Computed values

formula & symmetry & system & functional & remark & result \\
\hline
Zn2AlIn3Si2N8 & C2 & - & r2SCAN meta-GGA & doubtful & hole mass (harmonic mean over directions) 1.292 m_e \\
CaZnO2 & P3_121 & - & EV93 & doubtful & hole mass (harmonic mean over directions) 3.963 m_e \\
Na3Cu3P2Se7S & P1 & - & r2SCAN meta-GGA & doubtful & hole mass (harmonic mean over directions) 0.926 m_e \\
InSe3 & P1 & - & optB88-vdW & doubtful & hole mass (harmonic mean over directions) 0.932 m_e \\
ZrBrCl & R3m & - & DFT-LDA & - & hole mass (harmonic mean over directions) 0.642 m_e \\
SrYAgSTe2 & Cmcm & - & r2SCAN+D3(BJ) & - & hole mass (harmonic mean over directions) 0.352 m_e \\
LiSnBr3 & Cmc21 & - & vdW-DF2 & - & hole mass (harmonic mean over directions) 4.311 m_e \\
YPSe4 & P-1 & two-dimensional crystal, 2-layer slab & r2SCAN+D3(BJ)-ATM & doubtful & hole mass (harmonic mean over directions) 1.812 m_e \\
Mg4ZnCdO6 & C2 & - & vdW-DF-cx & - & hole mass (harmonic mean over directions) 0.929 m_e \\
Li3YAs2 & P-3m1 & - & r2SCAN meta-GGA & - & hole mass (harmonic mean over directions) 0.287 m_e \\
Ra2TeF2 & I4/mmm & - & GGA-PBEsol & doubtful & hole mass (harmonic mean over directions) 0.590 m_e \\
ordered Ba4Si0.5Ge0.5Br4 & P-1 & - & r2SCAN meta-GGA & doubtful & hole mass (harmonic mean over directions) 0.992 m_e \\
GaPTe2Se2 & P1 & - & DFT-LDA & doubtful: it relaxed to a cell whose proportions differ from the given one's by over 8% & hole mass (harmonic mean over directions) 0.238 m_e \\
Ba2SrCaSe2S2 & P2/m & - & GGA-PBEsol & - & hole mass (harmonic mean over directions) 0.481 m_e; shear modulus (Hill average) 27.83 GPa; Young's modulus (Hill average) 69.74 GPa; highest zone-centre vibration of the computed cell 217.7 cm⁻¹; energy of mixing from Ba2SrCaSe4 and Ba2SrCaS4 in the P2/m structure 8.155 meV/atom; Poisson's ratio (Hill average) 0.253 \\
SbAt3 & R-3 & sheet, 3 layers & r2SCAN+D3(BJ) & - & hole mass (harmonic mean over directions) 3.314 m_e \\
Pb5S4Se & I4/m & - & r2SCAN meta-GGA & - & hole mass (harmonic mean over directions) 0.148 m_e \\
Ba5Ta3NbO15 & P3m1 & - & GGA-PBEsol & - & hole mass (harmonic mean over directions) 1.469 m_e; energy of mixing from Ba5Ta4O15 and Ba5Nb4O15 in the P-3m1 structure -4.027 meV/atom \\
Rb2PdBr4Cl2 & I4/mmm & - & TASK & doubtful & hole mass (harmonic mean over directions) 1.312 m_e \\
Rb4CuAu3O8 & Cm & - & r2SCAN meta-GGA & doubtful & hole mass (harmonic mean over directions) 2.242 m_e \\
ordered In0.25Ga0.75P0.5Sb0.5 & C2 & - & MS2 & - & hole mass (harmonic mean over directions) 0.139 m_e \\
SrCaNCl & R3m & - & revTPSS & doubtful & hole mass (harmonic mean over directions) 2.624 m_e \\
ordered In0.25Al0.5Ga0.25As0.5Sb0.5 & Cm & - & N12 & - & hole mass (harmonic mean over directions) 0.144 m_e; shear modulus (Hill average) 31.61 GPa; Young's modulus (Hill average) 79.92 GPa; highest zone-centre vibration of the computed cell 328.2 cm⁻¹; Poisson's ratio (Hill average) 0.264; Vickers hardness (empirical estimate) 4.774 GPa \\
CsLiCdSe2 & I-4m2 & - & HSE06 hybrid DFT & - & hole mass (harmonic mean over directions) 0.770 m_e \\
CsRbMgMnF6 & Pmmm & - & GGA-PBEsol & doubtful & hole mass (harmonic mean over directions) 2.074 m_e \\
AuI & C2/m & sheet, 1 layer & DFT-LDA & - & hole mass (harmonic mean over directions) 0.694 m_e \\
InGa2Al3P6 & R3 & - & r2SCAN meta-GGA & - & hole mass (harmonic mean over directions) 0.340 m_e \\
ordered Mg0.5Cd0.25Zn0.25O & I-42m & - & vdW-DF2 & - & hole mass (harmonic mean over directions) 0.768 m_e \\
Tl3AsSeS2 & Cm & - & r2SCAN meta-GGA & - & hole mass (harmonic mean over directions) 0.683 m_e \\
Pb2FeTaO6 & I4/m & - & LDA+U+SOC & not the ground state; doubtful & hole mass (harmonic mean over directions) 0.611 m_e \\
Na2Li2ZrSO3 & Cm & - & GGA-PBEsol & doubtful & hole mass (harmonic mean over directions) 0.761 m_e \\
InBiS & C2/m & - & r2SCAN+D3(BJ) & - & hole mass (harmonic mean over directions) 0.223 m_e \\
MgTl2SiTe2Se2 & C2 & - & r2SCAN meta-GGA & - & hole mass (harmonic mean over directions) 0.511 m_e; shear modulus (Hill average) 12.00 GPa; Young's modulus (Hill average) 30.25 GPa; energy of mixing from MgTl2SiTe4 and MgTl2SiSe4 in the I-42m structure 6.456 meV/atom; Poisson's ratio (Hill average) 0.261; longitudinal speed of sound in a polycrystal 2.481 km/s \\